Calculated properties

Compound; Symmetry; Case; Theory; Phonon frequency below which 50% of the heat is carried [cm-1]; Phonon frequency below which 90% of the heat is carried [cm-1]
CrCoF6; P-1; temp. 300 K; r²SCAN+U; 86; 239
Bi2Pd4Hf3Sb2; I-42m; temp. 300 K; r²SCAN; 35; 84
NbCrCa2O6; P2_1/c; temp. 300 K; r²SCAN+U; 82; 235
MnGa2TeSe3; P1; at 300 K; r²SCAN+rVV10; 34; 69